Relaxed structures from a DFT study of interstitial H near the interface of SiO2 on the polar faces of Al0.25Ga0.75N

They can include metastable forms and reference structures, such as a clean host or a free molecule. Learned potentials proposed many of the starting structures, and made any amorphous part.

A periodic cell (Al40Ga118H13N150O146Si66, net moment 1 μB), relaxed in HSE06:
533
Lattice="11.0371 11.4701 0 -11.9201 11.4701 0 0.8757 -0.6175 24.9292" pbc="T T T"
N 2.296 8.835 0.447
N -2.989 7.178 0.496
N -9.183 8.84 0.458
N -3.428 18.649 0.49
N -6.862 11.061 0.597
N 4.618 11.06 0.592
N -2.084 4.156 0.692
N 3.289 5.714 0.721
N 0.155 6.443 0.708
N -6.059 7.932 0.693
N 5.418 7.93 0.689
N -2.522 15.628 0.688
N -5.685 16.363 0.748
N 2.848 17.187 0.725
N -0.285 17.917 0.713
N -0.727 9.562 0.843
N -3.701 10.319 0.848
N 5.792 16.363 0.75
N -1.116 1.133 0.943
N 1.026 3.392 0.857
N 7.778 10.318 0.854
N -10.049 11.882 0.887
N 1.434 11.88 0.869
N -1.553 12.605 0.931
N -4.701 13.374 0.872
N 6.774 13.374 0.876
N 0.588 14.864 0.853
N -1.17 21.033 0.858
N -7.793 14.167 0.966
N 3.684 14.165 0.957
Ga -1.19 7.712 1.232
Ga -7.388 9.298 1.22
Ga 4.087 9.297 1.213
Ga -3.896 16.878 1.247
Ga -1.632 19.182 1.237
Ga -0.332 4.698 1.341
Ga -3.457 5.407 1.253
Ga 1.915 7.031 1.264
Ga -4.263 8.511 1.309
Ga 7.212 8.508 1.303
Al -10.432 10.064 1.291
Al 1.048 10.062 1.278
Ga -5.132 11.554 1.35
Ga 6.344 11.554 1.35
Ga -8.181 12.319 1.315
Ga 3.297 12.317 1.309
Ga -0.77 16.169 1.34
Ga 1.476 18.503 1.27
Ga -2.476 2.394 1.41
Ga 2.779 3.974 1.429
Al 5.012 6.171 1.374
Al -1.996 10.855 1.429
Al 9.48 10.854 1.442
Ga -2.913 13.863 1.404
Ga 2.34 15.445 1.43
Al 4.572 17.643 1.379
Al 0.583 1.656 1.465
Al 0.146 13.125 1.456
Ga -6.015 14.64 1.501
Ga 5.458 14.642 1.504
N -3.453 5.452 3.241
N -1.212 7.722 3.209
N -7.376 9.229 3.22
N 4.095 9.229 3.214
N 1.094 9.985 3.195
N -3.894 16.921 3.236
N -1.655 19.193 3.219
N 0.653 21.454 3.211
N 0.617 1.647 3.327
N -0.32 4.692 3.286
N 4.995 6.22 3.273
N 1.963 7.015 3.251
N -4.325 8.486 3.255
N 7.146 8.484 3.251
N -2.04 10.797 3.302
N 9.434 10.794 3.318
N -5.152 11.561 3.299
N 6.319 11.563 3.3
N -8.199 12.327 3.287
N 3.275 12.331 3.282
N 0.179 13.12 3.318
N -2.953 13.88 3.346
N -0.757 16.166 3.285
N 4.557 17.692 3.278
N 1.524 18.487 3.256
N 2.796 4.001 3.361
N 8.521 13.878 3.352
N -6.018 14.678 3.41
N 5.457 14.681 3.414
N 2.358 15.475 3.363
Ga 1.02 3.441 3.945
Ga -2.098 4.213 3.923
Al 3.251 5.752 3.904
Ga 0.155 6.484 3.869
Ga -2.972 7.223 3.888
Al -6.059 7.99 3.862
Al 5.409 7.989 3.857
Al 2.373 8.76 3.874
Ga -0.705 9.503 3.852
Ga -3.824 10.276 3.906
Ga 7.64 10.274 3.902
Ga -6.909 11.023 3.913
Ga 4.558 11.023 3.908
Ga -9.975 11.805 3.871
Ga 1.499 11.801 3.867
Ga -1.603 12.597 3.917
Ga 9.872 12.599 3.924
Ga -7.806 14.13 3.938
Ga 3.67 14.13 3.943
Ga 0.581 14.912 3.943
Ga -2.535 15.683 3.917
Al -5.612 16.448 3.911
Al 5.869 16.451 3.92
Al 2.814 17.226 3.91
Ga -0.281 17.955 3.87
Ga -3.423 18.692 3.881
Al 1.942 20.23 3.878
Ga -1.146 20.972 3.861
Ga -4.717 13.346 3.961
Ga 6.757 13.348 3.964
N 3.22 5.757 5.805
N 0.175 6.452 5.841
N -2.962 7.246 5.838
N -6.065 8.028 5.771
N 5.394 8.027 5.769
N 2.389 8.741 5.8
N -0.714 9.514 5.798
N -9.987 11.815 5.816
N 1.483 11.816 5.812
N -5.613 16.445 5.805
N 5.873 16.45 5.814
N 2.781 17.238 5.813
N -0.262 17.932 5.848
N -3.423 18.716 5.833
N 1.963 20.216 5.803
N -1.156 20.985 5.826
N 0.983 3.444 5.875
N -2.05 4.215 5.868
N -3.861 10.312 5.861
N 7.593 10.31 5.858
N -6.884 11.013 5.877
N 4.574 11.012 5.872
N -1.61 12.588 5.851
N 9.864 12.584 5.86
N -4.736 13.316 5.894
N 6.735 13.316 5.898
N -7.816 14.127 5.874
N 3.659 14.128 5.882
N 0.544 14.925 5.874
N -2.486 15.691 5.864
Ga 2.77 3.96 6.448
Al -0.308 4.698 6.444
Al 1.915 6.983 6.41
Ga -1.184 7.746 6.446
Al -7.329 9.258 6.444
Al 4.123 9.258 6.436
Ga 1.042 10.036 6.438
Ga -2.055 10.786 6.432
Ga 9.399 10.787 6.41
Ga -2.946 13.871 6.444
Al -0.745 16.176 6.448
Al 1.481 18.468 6.425
Ga -1.641 19.202 6.425
Ga 0.618 21.503 6.413
Ga 0.605 1.621 6.465
Ga -3.41 5.468 6.511
Ga 4.994 6.247 6.492
Ga -4.305 8.51 6.486
Ga 7.149 8.508 6.478
Al -5.156 11.562 6.471
Al 6.294 11.567 6.46
Ga -8.221 12.32 6.466
Ga 3.239 12.321 6.467
Ga 0.162 13.101 6.457
Ga 8.526 13.871 6.453
Ga -6.035 14.658 6.478
Ga 5.441 14.666 6.483
Ga 2.33 15.442 6.453
Ga -3.86 16.926 6.493
Ga 4.561 17.725 6.502
N -0.312 4.669 8.326
N 1.918 6.962 8.312
N 9.33 10.792 8.342
N -0.746 16.156 8.332
N 1.477 18.464 8.329
N 0.633 1.571 8.408
N 2.798 3.92 8.383
N -1.207 7.773 8.389
N -4.329 8.482 8.445
N 7.098 8.481 8.448
N -7.252 9.235 8.352
N 4.155 9.237 8.351
N 1.052 10.099 8.402
N -10.181 10.168 8.366
N -2.044 10.775 8.366
N -5.149 11.585 8.361
N 6.252 11.606 8.355
N -8.215 12.387 8.414
N 3.202 12.372 8.423
N 0.193 13.062 8.398
N -2.948 13.859 8.361
N 8.519 13.854 8.372
N -6.063 14.697 8.431
N 5.406 14.71 8.436
N 2.359 15.41 8.388
N -3.925 16.873 8.444
N -1.727 19.164 8.367
N -3.455 5.446 8.462
N 5.042 6.243 8.489
N 4.608 17.724 8.495
Ga 0.106 6.465 8.923
Ga 2.359 8.762 8.898
Al -7.801 14.162 8.939
Al 3.659 14.163 8.937
Ga 1.015 3.399 9.024
Ga -2.078 4.168 9.013
Ga 3.257 5.684 9.024
Ga -8.994 8.744 8.982
Ga -3.82 10.286 8.986
Ga 7.528 10.314 8.985
Ga 4.511 11.05 9.014
Ga -6.9 11.052 9.013
Al 1.488 11.847 9.019
Ga -1.62 12.576 8.957
Ga 9.85 12.573 8.976
Ga -4.715 13.382 9.011
Ga 6.742 13.395 9.016
Ga 0.582 14.873 9.02
Ga -2.512 15.632 9.005
Ga 2.82 17.173 9.046
Ga -0.324 17.945 8.951
H 0.084 21.395 8.972
Ga -2.963 7.239 9.097
Al -6.027 8.009 9.148
Al 5.383 8.005 9.142
Ga -0.717 9.54 9.054
Al -9.91 11.927 9.063
Al -5.631 16.405 9.133
Al 5.867 16.43 9.136
Ga -3.51 18.63 9.093
Ga -1.738 20.836 9.196
N 0.142 6.493 10.842
N 2.337 8.691 10.833
N -7.846 14.19 10.777
N 3.631 14.203 10.777
N -2.061 4.11 10.924
N -3.786 10.297 10.899
N 7.627 10.305 10.895
N -1.625 12.595 10.858
N 9.828 12.588 10.873
N -2.496 15.583 10.913
N -0.3 17.984 10.867
N 1.917 20.202 10.901
N 0.972 3.326 10.963
N 3.187 5.724 11.008
N -2.941 7.242 11.035
N -0.671 9.583 11.048
N -6.939 11.034 10.979
N 4.491 11.025 11.004
N -9.96 11.879 10.969
N 1.523 11.859 10.968
N -4.666 13.389 10.958
N 6.788 13.387 10.96
N 0.543 14.796 10.959
N 2.739 17.217 11.027
N -3.44 18.69 11.024
N -1.269 21.018 10.991
N -6.108 8.077 11.119
N 5.311 8.077 11.13
N -5.626 16.392 11.093
N 5.863 16.407 11.095
Al 1.859 6.954 11.162
Al 1.42 18.472 11.225
Al 0.535 1.554 11.533
Ga -0.296 4.684 11.513
Ga 1.146 10.05 11.519
Ga -2.055 10.842 11.527
Ga -5.133 11.586 11.504
Ga 6.301 11.598 11.52
Ga -8.149 12.443 11.459
Ga 3.319 12.472 11.451
Al 0.098 13.031 11.526
Al -2.902 13.844 11.533
Al 8.553 13.849 11.542
Ga -0.731 16.155 11.503
Ga 2.733 3.885 11.642
Ga 9.355 10.858 11.573
Ga -6.112 14.538 11.58
Ga 5.364 14.563 11.585
Ga 2.291 15.38 11.65
Ga -3.327 5.414 11.667
Ga -1.153 7.743 11.724
Ga -4.251 8.548 11.674
Ga 7.182 8.543 11.659
Al -7.494 9.342 11.693
Al 3.912 9.33 11.657
Ga -3.783 16.859 11.668
Ga -1.641 19.196 11.746
Ga 4.955 6.211 11.792
Ga 4.527 17.706 11.796
Ga 0.608 21.525 11.753
O -6.811 13.474 13.036
O 4.669 13.494 13.048
O 2.702 9.674 13.111
O 0.204 1.056 13.165
H 2.783 3.78 13.167
O -0.102 5.19 13.239
H -0.922 7.869 13.239
O -8.302 9.657 13.249
O -0.179 12.474 13.153
O -2.597 13.624 13.224
O 8.805 13.619 13.24
H 2.349 15.227 13.169
O -0.53 16.596 13.242
O -4.978 11.369 13.269
O 6.465 11.369 13.281
H -1.472 19.311 13.261
O -2.782 5.269 13.381
O -3.894 8.926 13.435
O 7.552 8.917 13.414
O -3.214 16.713 13.373
O 4.984 6.066 13.62
O -2.354 11.063 13.636
O 4.552 17.547 13.621
O 9.066 11.067 13.68
Si -1.6 12.578 13.917
Si 9.829 12.6 13.936
Si -3.925 10.424 14.002
Si 7.491 10.398 14.018
Si -1.392 5.263 14.189
Si -1.823 16.68 14.182
O 3.307 7.693 14.725
Si 3.001 9.265 14.704
Si -6.68 13.698 14.651
Si 4.798 13.733 14.663
Si -8.25 9.189 14.811
O -5.489 14.817 14.834
O 5.935 14.905 14.829
O 2.81 19.058 14.832
O 4.356 10.083 14.949
Si 4.173 6.343 14.984
Si 3.743 17.755 15
O -1.265 4.021 15.21
O 3.041 5.203 15.248
O -1.395 6.57 15.184
O 3.307 14.08 15.191
O -8.143 14.162 15.163
O -1.728 15.444 15.215
O 2.637 16.585 15.221
O -1.797 17.986 15.171
O -6.834 9.766 15.281
O -0.868 1.476 15.474
O 6.928 10.433 15.543
O -6.331 12.387 15.51
O -1.286 12.908 15.465
O -4.369 10.571 15.553
O 5.26 12.484 15.563
O 1.197 3.21 15.678
O 0.743 14.65 15.691
Si 2.73 3.722 15.827
O 1.832 9.533 15.795
O -9.463 9.581 15.839
Si 2.28 15.142 15.841
O -3.695 5.561 15.94
Si 5.395 10.911 15.863
O -4.114 17.003 15.926
Si -0.374 2.954 15.994
Si -5.923 10.893 15.956
Si -0.825 14.389 16.004
Si -4.75 15.491 16.116
Si 6.718 15.516 16.116
O -6.356 6.465 16.349
O 5.109 6.532 16.335
Si -2.517 6.658 16.326
Si -2.925 18.1 16.302
O 8.709 8.232 16.529
O -2.846 8.246 16.595
O -0.918 21.099 16.635
O -0.595 9.68 16.716
O 7.763 14.454 16.735
O -3.739 14.428 16.796
Si 0.62 20.87 17.148
Si 0.949 9.396 17.166
O -5.941 15.703 17.195
O 5.567 15.671 17.249
Si 9.556 9.365 17.341
O 3.007 3.771 17.398
Si -2.034 9.383 17.434
O 4.93 10.57 17.362
O 2.546 15.236 17.41
O -6.235 10.702 17.511
O -0.797 3.055 17.565
O 8.678 10.709 17.613
O -1.247 14.496 17.574
Si 5.641 5.737 17.679
Si 5.205 17.178 17.71
O -1.969 6.159 17.766
O -2.93 10.698 17.78
O -2.401 17.619 17.755
O 1.067 7.944 17.925
O 0.714 19.418 17.922
Si -2.346 2.943 18.073
Si -2.786 14.406 18.116
O 1.47 10.537 18.215
O -9.997 10.55 18.235
O -4.512 6.244 18.539
O 6.97 6.253 18.506
Si 3.163 4.611 18.744
O 4.426 5.63 18.728
Si 2.718 16.07 18.76
O 3.984 17.083 18.75
O -1.964 20.37 18.845
O 1.865 5.551 18.947
Si -2.997 5.746 18.95
O -1.591 8.886 18.915
Si 4.99 11.003 18.917
Si 8.094 11.481 18.937
O 8.512 13.028 18.857
Si -3.438 17.227 18.935
O -2.931 13.045 18.95
O 1.43 17.018 18.99
O -2.834 4.133 19.075
Si -6.42 11.08 19.056
Si -3.395 11.518 19.124
O 4.106 12.349 19.142
O -3.273 15.618 19.092
O 6.521 11.386 19.155
O -7.376 12.387 19.18
Si 1.408 7.065 19.271
Si 0.999 18.548 19.284
O -4.944 11.509 19.499
Si 1.3 11.093 19.74
O 3.413 3.449 19.826
O 4.518 9.711 19.799
O -6.965 9.753 19.84
Si -10.19 11.104 19.754
O 2.986 14.894 19.821
O 1.699 12.644 19.937
O 2.133 1.185 19.965
O 2.637 7.82 19.997
O 2.225 19.291 20.029
Si -8.315 13.345 20.106
Si 3.181 13.317 20.077
Si -1.451 9.815 20.242
Si 10.013 9.831 20.176
O -0.215 10.837 20.187
O 11.239 10.868 20.184
O -2.517 6.464 20.311
O 0.148 6.852 20.29
O 8.71 10.761 20.25
O -2.961 17.96 20.287
O -0.288 18.372 20.283
O -2.717 10.783 20.399
Si -8.164 9.121 20.735
Si 3.317 9.1 20.708
O -9.291 10.275 20.807
O 2.219 10.28 20.786
Si -1.238 7.095 21.078
Si -1.686 18.597 21.058
O -1.831 20.188 21.324
O -1.336 8.685 21.368
O -7.596 13.389 21.548
O 3.906 13.36 21.514
O -6.16 11.227 22.128
O 5.361 11.221 22.101
O 3.652 8.65 22.239
O -7.825 8.676 22.268
O -1.356 6.444 22.592
Si -6.687 12.646 22.628
Si 4.811 12.63 22.606
O -1.8 17.94 22.57
O 5.363 4.208 23.229
O -5.316 8.636 23.173
O 6.155 8.636 23.171
O 4.916 15.671 23.235
O 0.01 4.265 23.3
O 2.763 4.705 23.348
O 1.569 7.306 23.251
O -0.437 15.756 23.297
O 1.125 18.788 23.26
O -1.28 1.915 23.395
O -2.696 4.101 23.393
O -4.071 6.258 23.406
O -5.487 13.419 23.399
O -1.71 13.396 23.384
O 5.996 13.415 23.387
O -3.135 15.579 23.391
O 2.32 16.181 23.351
O -4.512 17.73 23.4
O 1.544 0.88 23.528
Si 2.709 8.376 23.548
Ga -5.464 10.371 23.54
Ga 6.027 10.372 23.533
O 1.111 12.342 23.512
O 4.683 6.615 23.551
O -2.734 8.33 23.568
O 8.738 8.333 23.571
O -1.146 10.354 23.639
O -3.722 10.905 23.589
O 7.769 10.907 23.591
O 4.244 18.085 23.553
Si 2.262 19.858 23.566
Ga 1.197 5.567 23.683
Si -2.515 6.745 23.685
O -9.471 9.868 23.693
O 2.02 9.86 23.671
O 10.342 10.346 23.65
O 3.692 12.119 23.744
Ga -4.898 15.195 23.729
Ga 6.579 15.191 23.729
Ga 0.758 17.047 23.685
Si -2.955 18.218 23.675
Si -1.269 3.46 23.805
Si 4.21 5.081 23.849
Si -5.32 7.236 23.847
Si 6.157 7.234 23.843
O -7.802 12.14 23.771
Si -1.707 14.937 23.801
Ga -0.201 0.592 23.889
Ga -0.637 12.066 23.88
Si 3.769 16.553 23.853
Si -2.617 9.854 24.009
Si 8.869 9.854 24.015
Si 2.281 11.41 24.04
Si -9.207 11.418 24.059
H 1.928 2.752 24.763
H 0.095 9.041 24.753
H -3.866 12.726 24.778
H 7.612 12.73 24.782
H 1.494 14.229 24.759
H -0.347 20.518 24.768
H -6.821 13.589 24.884
H 4.656 13.588 24.874
